Relaxed structures from a DFT study of these cases:
- N on Si's site with added H near the interface of SiO2 on Si(001) (model 2)
- N on Si's site near the interface of SiO2 on Si(001) (model 2)

They can include metastable forms and reference structures, such as a clean host or a free molecule. Learned potentials proposed many of the starting structures, and made any amorphous part.

A periodic cell (H7NO84Si166, charge +2), relaxed in r2SCAN:
258
Lattice="12.1738 0 0 0 12.1738 0 0.0833 -0.0539 29.9199" pbc="T T T"
H 0.007 8.206 0.077
Si 9.103 6.971 0.2
Si 7.041 10.756 0.534
Si 4.129 5.266 0.665
O 7.893 7.958 0.671
Si 0.954 0.413 0.809
O 8.641 5.604 0.939
H 3.546 1.238 1.143
Si 10.082 3.02 1.084
O 3.902 6.818 1.068
Si 11.202 7.778 1.092
Si 4.932 1.77 1.219
Si 0.045 4.108 1.207
O 2.059 11.431 1.167
Si 10.928 11.654 1.254
Si 7.356 8.858 1.945
O 3.005 9.111 1.913
Si 6.168 0.063 2.211
Si 8.761 4.606 2.225
Si 1.153 2.345 2.286
Si 4.756 3.77 2.367
Si 3.57 7.661 2.421
Si 9.944 1.161 2.481
Si 12.079 6.077 2.457
Si 11.028 9.677 2.478
Si 2.534 10.577 2.472
Si 6.761 4.281 3.524
Si 5.622 8.012 3.507
Si 7.954 0.665 3.631
Si 9.078 9.188 3.642
Si 4.376 11.51 3.623
Si 2.976 3.013 3.672
Si 1.818 6.683 3.702
Si 10.303 5.465 3.82
Si 11.674 1.82 3.868
Si 0.661 10.249 3.861
Si 6.17 6.137 4.884
Si 3.69 1.177 4.982
Si 7.336 2.487 4.979
Si 2.42 4.846 5.045
Si 4.971 9.723 5.014
Si 8.521 11.002 5.02
Si 10.991 3.658 5.146
Si 9.701 7.342 5.074
Si 1.247 8.434 5.174
Si 0.083 12.149 5.165
Si 5.514 1.825 6.333
Si 4.323 5.496 6.29
Si 9.138 3.03 6.418
Si 7.889 6.71 6.402
Si 3.12 9.128 6.393
Si 6.728 10.372 6.404
Si 10.366 11.537 6.409
Si 1.931 0.618 6.478
Si 0.636 4.272 6.469
Si 11.576 7.861 6.494
Si 6.11 0.023 7.738
Si 4.923 3.665 7.686
Si 8.53 4.874 7.747
Si 3.713 7.302 7.718
Si 9.755 1.188 7.759
Si 1.27 2.488 7.848
Si 7.304 8.539 7.756
Si 10.962 9.716 7.787
Si 2.497 10.934 7.787
Si 0.051 6.019 7.894
Si 7.934 0.584 9.109
Si 11.602 1.732 9.131
Si 6.715 4.266 9.114
Si 5.481 7.961 9.124
Si 9.123 9.122 9.122
Si 0.66 10.251 9.115
Si 4.283 11.648 9.12
Si 3.108 3.234 9.18
Si 10.33 5.454 9.162
Si 1.991 6.566 9.194
H 3.89 5.346 9.393
N 3.104 5.078 10.001
Si 7.27 2.387 10.448
Si 10.879 3.549 10.443
Si 3.644 1.3 10.519
Si 6.139 6.131 10.464
Si 9.728 7.311 10.483
Si 1.273 8.431 10.539
Si 4.861 9.805 10.487
Si 8.526 10.941 10.489
Si 0.033 12.068 10.515
Si 4.201 5.456 11.622
Si 9.056 2.935 11.85
Si 11.533 7.933 11.848
Si 6.694 10.367 11.839
Si 1.849 0.542 11.872
Si 5.487 1.774 11.875
Si 7.926 6.742 11.864
Si 3.047 9.202 11.866
Si 10.36 11.483 11.873
Si 0.236 4.109 12.058
Si 3.62 7.283 13.049
Si 4.817 3.654 13.088
Si 8.471 4.824 13.091
Si 9.687 1.108 13.213
Si 1.258 2.384 13.181
Si 12.08 6.105 13.178
Si 7.33 8.594 13.22
Si 10.963 9.707 13.331
Si 6.02 12.108 13.266
Si 2.419 10.937 13.363
Si 1.792 6.717 14.384
Si 11.537 1.782 14.482
Si 3.071 3.036 14.519
Si 6.665 4.278 14.476
Si 10.219 5.399 14.495
Si 5.473 7.901 14.45
Si 7.843 0.498 14.608
Si 9.111 9.156 14.713
Si 0.579 10.337 14.774
Si 4.256 11.485 14.755
Si 2.525 4.972 15.709
Si 7.355 2.451 15.805
Si 10.942 3.591 15.805
Si 6.309 6.187 15.805
Si 9.364 7.11 15.891
Si 12.125 0.122 16.042
Si 3.65 1.265 15.966
Si 1.144 8.335 15.973
Si 4.832 9.524 16.078
Si 8.456 10.968 16.17
O 7.826 6.632 16.416
Si 0.592 4.466 16.971
Si 4.206 6.012 17.048
Si 11.467 7.274 17.136
Si 5.554 1.976 17.19
Si 9.293 2.602 17.185
Si 10.058 0.266 17.265
Si 3.193 8.205 17.296
Si 1.777 0.893 17.354
Si 6.714 9.91 17.532
O 12.1 5.84 17.603
O 5.31 3.305 18.092
O 6.059 0.809 18.184
H 2.156 11.92 18.215
Si 1.443 2.976 18.531
O 11.326 8.1 18.511
O 9.071 3.368 18.633
Si 4.263 4.374 18.718
O 2.995 8.53 18.888
O 2.881 3.579 19.026
Si 5.999 11.589 18.997
O 9.877 10.157 19.176
Si 7.273 8.355 19.349
O 8.832 7.824 19.396
Si 10.46 11.645 19.434
O 6.244 7.09 19.484
Si 10.231 8.637 19.555
O 4.501 11.414 19.59
O 0.459 2.899 19.804
O 12.035 11.675 19.858
O 4.859 4.921 20.11
Si 8.864 3.197 20.245
O 7.056 11.669 20.221
O 7.854 1.964 20.491
Si 2.936 8.338 20.507
H 7.058 9.183 20.556
O 9.614 0.059 20.681
Si 5.37 6.353 20.663
O 2.303 0.034 20.783
O 10.286 2.859 20.923
O 1.435 7.93 20.936
Si 8.076 0.454 21.028
O 8.224 4.495 20.971
O 4.064 7.266 20.983
O 10.963 8.646 20.979
Si 3.643 11.296 20.96
Si 11.863 2.728 21.213
O 3.261 9.751 21.196
Si 0.734 12.088 21.182
Si 12.194 7.898 21.729
O 0.13 1.284 21.784
O 11.73 6.356 21.79
O 6.306 6.001 21.939
O 4.552 11.76 22.2
O 0.09 3.831 22.297
Si 7.34 4.794 22.317
O 0.657 10.941 22.288
H 7.858 0.328 22.47
O 6.59 3.422 22.762
Si 12.015 5.277 22.949
O 0.107 8.609 23.189
O 8.262 5.241 23.573
Si 12.224 10.188 23.569
O 1.173 5.763 23.699
Si 4.598 0.02 23.756
O 4.965 1.585 23.759
O 10.719 10.745 23.79
O 10.827 5.314 24.024
Si 6.117 2.644 24.107
O 3.141 11.909 24.4
Si 9.434 4.801 24.612
O 5.713 11.393 24.593
O 9.549 3.186 24.719
O 7.338 1.847 24.832
O 8.213 10.655 24.762
O 6.337 8.882 24.949
O 0.973 10.476 24.873
O 3.252 5.227 25.025
O 5.634 6.352 24.965
Si 9.733 11.105 25.023
O 5.502 3.744 25.106
O 9.681 0.548 25.225
Si 1.665 5.403 25.182
Si 6.732 10.399 25.332
Si 8.844 1.922 25.436
Si 4.759 5.104 25.511
Si 2.397 10.973 25.481
O 0.987 3.98 25.61
Si 6.066 7.608 25.886
O 3.333 9.711 25.871
O 9.212 5.468 26.073
O 1.279 6.627 26.178
O 10.309 10.194 26.229
O 2.933 2.442 26.531
O 7.396 7.262 26.738
O 0.466 1.56 26.823
Si 1.403 2.906 26.757
O 4.871 7.913 26.933
O 2.161 11.751 26.876
O 8.781 2.239 27.02
O 6.67 10.558 26.966
H 3.651 2.645 27.14
O 4.747 5.171 27.13
Si 8.296 6.038 27.276
Si 3.741 8.999 27.276
O 12.023 8.505 27.493
Si 1.099 7.437 27.569
Si 11.139 9.88 27.566
Si 0.918 0.23 27.665
O 7.33 4.826 27.777
O 2.432 8.3 27.917
O 12.018 11.213 27.86
O 5.455 2.926 28.084
O 1.198 3.685 28.147
Si 5.794 4.519 28.155
O 5.509 0.3 28.279
O 4.421 10.058 28.317
Si 5.833 10.872 28.341
O 9.305 0.159 28.497
Si 8.892 1.726 28.529
O 9.182 6.605 28.521
O 0.926 6.283 28.718
O 10.02 9.787 28.768
Si 5.884 1.682 29.038
O 1.301 0.736 29.165
O 7.477 1.815 29.305
Si 1.332 4.799 29.281
O 9.894 2.652 29.402
O 5.515 5.128 29.622
Si 9.409 11.098 29.576
O 2.892 4.749 29.773

A periodic cell (H7NO84Si166, charge +1, net moment 1 μB), relaxed in r2SCAN:
258
Lattice="12.1738 0 0 0 12.1738 0 0.0833 -0.0539 29.9199" pbc="T T T"
H 12.072 8.173 0.071
Si 9.019 6.931 0.212
Si 6.985 10.734 0.551
Si 4.069 5.231 0.67
O 7.805 7.915 0.68
Si 0.885 0.397 0.834
O 8.544 5.552 0.92
H 3.476 1.208 1.121
Si 10.014 2.993 1.096
O 3.821 6.778 1.081
Si 11.112 7.74 1.101
Si 4.864 1.726 1.23
Si 12.153 4.084 1.224
O 1.989 11.41 1.182
Si 10.854 11.629 1.28
Si 7.266 8.83 1.944
O 2.933 9.084 1.913
Si 6.087 0.017 2.243
Si 8.676 4.574 2.226
Si 1.08 2.321 2.309
Si 4.688 3.731 2.372
Si 3.492 7.632 2.43
Si 9.844 1.134 2.495
Si 12.006 6.053 2.47
Si 10.941 9.636 2.483
Si 2.458 10.545 2.484
Si 6.682 4.253 3.54
Si 5.539 7.987 3.527
Si 8.974 9.173 3.636
Si 7.853 0.655 3.678
Si 2.909 2.984 3.688
Si 1.742 6.653 3.722
Si 4.299 11.46 3.672
Si 10.21 5.447 3.812
Si 11.584 1.789 3.873
Si 0.58 10.196 3.86
Si 6.078 6.109 4.896
Si 3.623 1.149 5.004
Si 7.206 2.478 5.037
Si 9.584 7.331 5.047
Si 8.43 10.973 5.035
Si 10.89 3.632 5.135
Si 2.342 4.814 5.061
Si 4.868 9.655 5.076
Si 12.163 12.088 5.138
Si 1.184 8.403 5.196
Si 4.245 5.47 6.312
Si 1.846 0.524 6.428
Si 5.373 1.864 6.44
Si 9.046 3.018 6.428
Si 7.794 6.695 6.406
Si 11.444 7.863 6.436
Si 6.645 10.356 6.435
Si 10.286 11.505 6.418
Si 0.535 4.231 6.452
Si 3.039 9.003 6.51
Si 9.673 1.165 7.75
Si 1.164 2.365 7.742
Si 6.032 0.02 7.761
Si 4.719 3.724 7.828
Si 8.418 4.859 7.756
Si 12.067 6.039 7.79
Si 7.231 8.521 7.78
Si 10.915 9.696 7.794
Si 2.45 10.892 7.799
Si 3.6 7.132 7.866
Si 7.877 0.579 9.118
Si 11.534 1.702 9.091
Si 6.618 4.27 9.148
Si 10.247 5.422 9.129
Si 9.076 9.099 9.136
Si 0.636 10.202 9.135
Si 4.221 11.668 9.149
Si 2.75 3.284 9.201
Si 1.739 6.314 9.217
Si 5.415 7.927 9.163
N 1.817 4.651 9.983
Si 10.91 3.553 10.411
Si 3.581 1.37 10.497
Si 7.265 2.406 10.46
Si 6.197 6.163 10.503
Si 9.773 7.308 10.483
Si 1.291 8.346 10.512
Si 4.851 9.812 10.497
Si 8.523 10.945 10.489
Si 0.035 12.061 10.494
H 3.373 5.191 11.173
Si 0.736 4.279 11.405
Si 9.112 2.958 11.801
Si 11.58 7.944 11.844
Si 6.698 10.381 11.845
Si 1.86 0.557 11.864
Si 5.471 1.823 11.864
Si 7.986 6.759 11.876
Si 3.062 9.161 11.872
Si 10.376 11.497 11.859
Si 4.529 5.575 11.996
Si 1.322 2.539 12.977
Si 0.098 6.027 12.961
Si 8.564 4.833 13.091
Si 9.75 1.149 13.187
Si 5.02 3.67 13.237
Si 3.802 7.4 13.224
Si 7.406 8.632 13.227
Si 6.054 -0.02 13.253
Si 11.021 9.731 13.31
Si 2.458 10.943 13.331
Si 1.854 6.745 14.335
Si 11.671 1.879 14.352
Si 3.119 3.067 14.447
Si 10.408 5.426 14.366
Si 7.915 0.532 14.582
Si 6.839 4.262 14.575
Si 5.605 8.021 14.578
Si 9.192 9.19 14.702
Si 0.637 10.369 14.745
Si 4.299 11.513 14.738
Si 11.033 3.627 15.739
Si 2.609 5.001 15.658
Si 6.445 6.218 15.819
Si 9.506 7.115 15.81
Si 12.214 0.207 15.939
Si 3.696 1.311 15.918
Si 7.473 2.434 15.876
Si 1.204 8.358 15.932
Si 4.913 9.623 16.156
Si 8.542 11.012 16.154
O 7.99 6.63 16.39
Si 0.673 4.497 16.92
Si 4.28 6.053 17.009
Si 11.551 7.295 17.105
Si 10.183 0.309 17.21
Si 5.597 1.997 17.18
Si 9.426 2.633 17.179
Si 1.839 0.934 17.314
Si 3.251 8.235 17.277
O 12.199 5.867 17.576
Si 6.806 9.999 17.565
O 5.355 3.362 18.029
H 2.198 11.96 18.187
O 5.983 0.861 18.263
Si 1.504 3.014 18.495
O 11.372 8.09 18.499
O 9.208 3.425 18.623
Si 4.31 4.416 18.676
O 2.995 8.507 18.879
O 2.937 3.613 19.014
Si 6.043 11.626 19.042
O 9.949 10.179 19.13
O 8.876 7.861 19.404
Si 7.325 8.412 19.361
Si 10.543 11.667 19.369
O 6.29 7.149 19.496
Si 10.284 8.66 19.526
O 4.561 11.336 19.637
O 0.503 2.955 19.767
O 12.105 11.681 19.841
O 4.93 4.943 20.069
Si 8.944 3.246 20.222
O 7.079 11.739 20.285
O 7.931 2.01 20.436
Si 2.944 8.311 20.492
O 9.682 0.096 20.603
Si 5.413 6.374 20.643
H 7.119 9.226 20.58
O 2.358 0.026 20.799
O 10.345 2.908 20.946
O 1.454 7.874 20.939
Si 8.165 0.514 21.003
O 8.269 4.52 20.968
O 4.091 7.26 20.973
O 11.01 8.682 20.956
Si 3.671 11.252 20.982
Si 11.93 2.771 21.184
O 3.23 9.722 21.205
Si 0.781 12.108 21.17
O 0.199 1.325 21.744
Si 12.209 7.907 21.724
O 11.696 6.38 21.816
O 6.334 6.005 21.93
O 4.559 11.683 22.25
O 0.161 3.866 22.28
Si 7.356 4.788 22.299
O 0.655 10.992 22.303
H 8.018 0.428 22.458
O 6.594 3.412 22.726
Si 12.011 5.288 22.953
O 0.131 8.636 23.176
O 8.252 5.209 23.586
Si 12.221 10.211 23.563
O 4.964 1.573 23.728
O 1.144 5.799 23.731
Si 4.594 0.007 23.782
O 10.703 10.737 23.791
O 10.816 5.272 24.023
Si 6.113 2.639 24.072
O 3.137 11.925 24.441
Si 9.424 4.773 24.623
O 5.703 11.409 24.653
O 7.327 1.842 24.808
O 9.547 3.161 24.751
O 8.194 10.628 24.774
O 0.953 10.501 24.88
O 3.224 5.193 25.019
O 5.588 6.348 24.953
O 6.299 8.878 24.961
Si 9.716 11.083 25.027
O 5.492 3.738 25.069
O 9.655 0.524 25.242
Si 1.642 5.39 25.197
Si 8.819 1.899 25.445
Si 6.716 10.386 25.359
Si 4.735 5.084 25.494
Si 2.375 10.981 25.503
O 0.958 3.963 25.607
Si 6.024 7.594 25.884
O 3.295 9.705 25.887
O 9.189 5.448 26.082
O 1.272 6.598 26.217
O 10.291 10.164 26.226
O 2.89 2.442 26.583
O 7.356 7.233 26.727
O 0.427 1.543 26.83
Si 1.352 2.899 26.773
O 4.832 7.894 26.934
O 2.13 11.744 26.906
O 8.722 2.205 27.03
O 6.663 10.526 26.995
O 4.721 5.142 27.113
H 3.599 2.655 27.199
Si 8.256 6.013 27.276
Si 3.708 8.986 27.287
O 11.996 8.488 27.506
Si 1.073 7.42 27.599
Si 11.105 9.859 27.576
Si 0.876 0.218 27.683
O 7.29 4.801 27.779
O 2.404 8.289 27.94
O 11.978 11.196 27.867
O 5.409 2.907 28.104
O 1.1 3.688 28.148
Si 5.752 4.5 28.161
O 5.478 0.281 28.271
O 4.396 10.04 28.325
Si 5.807 10.855 28.358
O 9.249 0.13 28.507
Si 8.839 1.699 28.542
O 9.125 6.587 28.527
O 0.891 6.277 28.754
O 9.976 9.767 28.767
Si 5.835 1.656 29.055
O 1.234 0.725 29.187
O 7.427 1.796 29.323
Si 1.273 4.779 29.302
O 9.845 2.625 29.407
O 5.455 5.121 29.619
Si 9.357 11.069 29.587
O 2.842 4.702 29.764

A periodic cell (H7NO84Si166, charge +1, net moment 1 μB), relaxed in HSE06:
258
Lattice="12.1738 0 0 0 12.1738 0 0.0833 -0.0539 29.9199" pbc="T T T"
H 12.066 8.158 0.083
Si 9.012 6.931 0.234
Si 7.002 10.732 0.564
Si 4.078 5.24 0.683
O 7.8 7.909 0.705
Si 0.897 0.395 0.847
O 8.556 5.556 0.951
Si 10.018 2.996 1.115
O 3.861 6.786 1.102
Si 11.108 7.741 1.119
H 3.489 1.209 1.178
Si 12.152 4.09 1.239
O 2.007 11.422 1.2
Si 4.88 1.727 1.255
Si 10.873 11.628 1.301
O 2.95 9.09 1.923
Si 7.28 8.834 1.968
Si 6.111 0.019 2.253
Si 1.09 2.328 2.31
Si 8.693 4.577 2.251
Si 4.706 3.739 2.38
Si 3.51 7.642 2.441
Si 9.867 1.137 2.509
Si 12.008 6.058 2.485
Si 10.961 9.638 2.502
Si 2.477 10.549 2.494
Si 5.551 8.001 3.535
Si 6.696 4.256 3.553
Si 8.996 9.174 3.646
Si 7.874 0.654 3.68
Si 2.921 2.989 3.685
Si 1.756 6.664 3.717
Si 4.316 11.466 3.669
Si 10.226 5.452 3.83
Si 11.605 1.795 3.879
Si 0.604 10.206 3.866
Si 6.096 6.119 4.899
Si 3.639 1.157 4.998
Si 7.231 2.479 5.034
Si 8.451 10.977 5.037
Si 10.907 3.634 5.14
Si 2.353 4.822 5.052
Si 9.605 7.334 5.066
Si 4.89 9.671 5.079
Si 12.185 12.101 5.147
Si 1.195 8.407 5.197
Si 4.256 5.474 6.302
Si 1.867 0.544 6.434
Si 5.398 1.854 6.42
Si 9.064 3.017 6.428
Si 0.554 4.241 6.448
Si 7.811 6.7 6.408
Si 11.477 7.865 6.45
Si 6.664 10.359 6.428
Si 10.304 11.509 6.409
Si 3.052 9.027 6.487
Si 9.689 1.163 7.744
Si 8.435 4.859 7.747
Si 6.055 0.022 7.752
Si 1.167 2.389 7.754
Si 4.767 3.72 7.796
Si 12.078 6.024 7.805
Si 3.631 7.162 7.835
Si 7.244 8.527 7.774
Si 10.919 9.702 7.791
Si 2.46 10.904 7.794
Si 7.891 0.578 9.109
Si 11.539 1.702 9.09
Si 6.645 4.258 9.137
Si 10.252 5.433 9.132
Si 5.431 7.941 9.148
Si 9.085 9.106 9.127
Si 0.632 10.231 9.117
Si 4.242 11.65 9.128
Si 2.842 3.205 9.175
Si 1.763 6.43 9.189
N 2.042 4.728 10.16
Si 10.929 3.562 10.389
Si 3.613 1.324 10.505
Si 7.294 2.4 10.453
Si 6.179 6.152 10.467
Si 9.753 7.313 10.479
Si 1.268 8.399 10.516
Si 4.857 9.814 10.486
Si 8.525 10.946 10.481
Si 0.035 12.07 10.496
H 2.847 4.995 10.775
Si 0.695 4.267 11.507
Si 9.135 2.96 11.798
Si 11.562 7.946 11.84
Si 6.701 10.382 11.832
Si 1.86 0.549 11.86
Si 5.495 1.81 11.852
Si 7.969 6.752 11.869
Si 3.064 9.178 11.852
Si 10.371 11.495 11.854
Si 4.576 5.588 12.015
Si 1.315 2.506 13.008
Si 0.06 6.048 12.993
Si 8.546 4.824 13.075
Si 9.743 1.142 13.182
Si 4.987 3.644 13.212
Si 3.749 7.4 13.188
Si 7.382 8.628 13.209
Si 6.051 12.142 13.249
Si 11.007 9.731 13.307
Si 2.453 10.94 13.33
Si 1.841 6.739 14.336
Si 11.65 1.859 14.359
Si 3.108 3.06 14.45
Si 10.373 5.413 14.373
Si 6.822 4.257 14.546
Si 5.582 8.005 14.542
Si 7.906 0.524 14.574
Si 9.17 9.184 14.685
Si 0.628 10.36 14.74
Si 4.29 11.506 14.732
Si 11.018 3.613 15.738
Si 2.588 4.995 15.652
Si 6.421 6.212 15.789
Si 9.478 7.112 15.795
Si 12.205 0.196 15.937
Si 3.684 1.303 15.913
Si 7.452 2.428 15.856
Si 1.188 8.35 15.929
Si 4.896 9.603 16.134
Si 8.526 11.002 16.14
O 7.96 6.63 16.362
Si 0.659 4.492 16.909
Si 4.275 6.048 16.983
Si 11.525 7.286 17.085
Si 10.166 0.297 17.191
Si 5.583 1.996 17.163
Si 9.405 2.618 17.162
Si 1.823 0.942 17.308
Si 3.239 8.22 17.261
O 12.165 5.857 17.545
Si 6.785 9.997 17.547
O 5.348 3.366 18
O 5.968 0.861 18.244
H 2.184 11.973 18.183
Si 1.498 3.027 18.486
O 11.349 8.07 18.48
O 9.182 3.394 18.61
Si 4.31 4.421 18.652
O 2.989 8.475 18.864
O 2.937 3.624 18.982
Si 6.029 11.631 19.025
O 9.976 10.176 19.109
O 8.862 7.882 19.402
Si 7.312 8.426 19.355
Si 10.545 11.668 19.353
O 6.283 7.163 19.494
Si 10.281 8.655 19.516
O 4.556 11.348 19.636
O 0.525 2.979 19.774
O 12.103 11.713 19.827
O 4.928 4.951 20.042
Si 8.944 3.232 20.213
O 7.079 11.737 20.253
O 7.935 2.002 20.455
Si 2.942 8.297 20.478
O 9.674 0.084 20.581
Si 5.413 6.372 20.633
H 7.102 9.249 20.565
O 2.354 0.016 20.798
O 10.357 2.901 20.911
O 1.454 7.866 20.934
O 11.013 8.668 20.94
Si 8.162 0.497 20.991
O 8.278 4.506 20.964
O 4.09 7.253 20.967
Si 3.665 11.245 20.976
Si 11.936 2.784 21.177
O 3.229 9.713 21.174
Si 0.776 12.122 21.162
O 0.213 1.343 21.736
Si 12.211 7.908 21.718
O 11.698 6.386 21.833
O 6.338 5.992 21.91
O 0.138 3.874 22.285
Si 7.362 4.781 22.29
O 0.626 11.009 22.291
O 4.545 11.661 22.252
H 8.014 0.382 22.442
O 6.598 3.412 22.723
Si 12.001 5.293 22.967
O 0.133 8.652 23.159
O 8.254 5.203 23.578
Si 12.22 10.222 23.557
O 4.986 1.553 23.709
O 1.134 5.79 23.748
Si 4.605 -0.007 23.778
O 10.705 10.737 23.808
O 10.806 5.28 24.035
Si 6.111 2.639 24.064
O 3.158 11.927 24.456
Si 9.415 4.782 24.633
O 5.718 11.392 24.639
O 7.324 1.867 24.821
O 9.543 3.173 24.776
O 8.201 10.616 24.797
O 0.969 10.509 24.858
O 5.455 3.734 25.041
O 3.213 5.216 25.038
O 5.587 6.344 24.96
O 6.307 8.869 24.979
Si 9.717 11.087 25.04
O 9.641 0.528 25.235
Si 1.631 5.398 25.216
Si 6.719 10.378 25.37
Si 8.816 1.906 25.457
Si 4.726 5.083 25.492
Si 2.377 10.99 25.506
O 0.957 3.974 25.638
Si 6.016 7.587 25.896
O 3.286 9.715 25.909
O 9.168 5.464 26.084
O 1.253 6.609 26.227
O 10.3 10.185 26.245
O 2.881 2.441 26.591
Si 1.351 2.907 26.797
O 7.334 7.225 26.755
O 0.421 1.558 26.864
O 4.813 7.888 26.929
O 2.115 11.759 26.898
O 8.729 2.191 27.044
O 6.651 10.533 27.001
O 4.73 5.124 27.108
H 3.595 2.641 27.201
Si 8.244 6.011 27.294
Si 3.703 8.985 27.298
O 11.996 8.501 27.523
Si 1.065 7.428 27.609
Si 11.108 9.872 27.594
Si 0.876 0.225 27.699
O 7.287 4.791 27.788
O 2.399 8.289 27.947
O 11.984 11.203 27.887
O 5.403 2.895 28.12
O 1.123 3.695 28.174
Si 5.75 4.486 28.164
O 5.465 0.268 28.303
O 4.405 10.021 28.34
Si 5.808 10.847 28.374
O 9.265 0.141 28.544
O 9.107 6.58 28.549
Si 8.839 1.701 28.561
O 0.886 6.283 28.761
O 9.984 9.78 28.784
Si 5.83 1.647 29.07
O 1.244 0.719 29.202
O 7.421 1.784 29.326
Si 1.271 4.793 29.321
O 9.827 2.639 29.431
O 5.445 5.111 29.614
Si 9.371 11.076 29.613
O 2.829 4.731 29.808
